First-principles data

- ordered Ta₀.₅Nb₀.₅C (100) [C2/m], 22.4 Å thin film: DFT-PBE mean distance to the nearest neighbour 2.192 Å, distance between the film's outermost nuclei 20.26 Å, shortest distance between two atoms 2.073 Å
- ordered Sn₀.₅Ge₀.₅O₂, thin film exposing the (100) face, thickness ≈ 10 Å, indexed as {110} in the underlying tetragonal cell, Se substituted for the outermost O: DFT-PBEsol mean distance to the nearest neighbour 2.017 Å, height between the outermost atoms 10.95 Å, distance from a replaced site to the nearest atom of the rest of the film 2.628 Å
- CoPd [P-6m2], (11-20) surface, 6.6 Å film: DFT-PBEsol mean distance to the nearest neighbour 2.420 Å, distance between the film's outermost nuclei 5.434 Å, shortest distance between two atoms 2.290 Å
- LaMn₂Si₂ (101) [I4/mmm], 3.7 Å thin film: DFT-PBEsol mean distance to the nearest neighbour 2.472 Å, distance between the film's outermost nuclei 2.783 Å, shortest distance between two atoms 2.323 Å
- InGaAlAs3 [P3m1], (11-20) surface, 8.3 Å film: DFT-PBE mean distance to the nearest neighbour 2.502 Å, distance between the film's outermost nuclei 7.166 Å, shortest distance between two atoms 2.455 Å
- D019 Ti₃Sn (0001) [P6₃/mmc], 9.4 Å thin film: DFT-PBEsol mean distance to the nearest neighbour 2.776 Å, distance between the film's outermost nuclei 7.597 Å, shortest distance between two atoms 2.737 Å
- PdNiSi4 [R-3m], (11-20) surface, 5.9 Å film: DFT-PBEsol mean distance to the nearest neighbour 2.351 Å, distance between the film's outermost nuclei 4.203 Å, shortest distance between two atoms 2.295 Å
- Pb₂SnSeTe₂ (101̄0) [P3̄m1], 3.9 Å thin film: DFT-PBE mean distance to the nearest neighbour 2.938 Å, distance between the film's outermost nuclei 2.143 Å, shortest distance between two atoms 2.889 Å
- TlVO₃ (010) [Pbcm], 5.5 Å thin film: DFT-PBEsol mean distance to the nearest neighbour 1.851 Å, distance between the film's outermost nuclei 4.836 Å, shortest distance between two atoms 1.606 Å
- BGaAlSb₃ (112̄0) [P3m1], 8.3 Å thin film: DFT-PBEsol mean distance to the nearest neighbour 2.450 Å, distance between the film's outermost nuclei 7.279 Å, shortest distance between two atoms 2.247 Å
- ZrN (101̄0) [P6₃/mmc], 8.2 Å thin film: DFT-PBEsol mean distance to the nearest neighbour 2.230 Å, distance between the film's outermost nuclei 6.702 Å, shortest distance between two atoms 2.168 Å
- Ni₃Sn₄ (001) [C2/m], 15.3 Å thin film: DFT-PBE mean distance to the nearest neighbour 2.586 Å, distance between the film's outermost nuclei 13.37 Å, shortest distance between two atoms 2.494 Å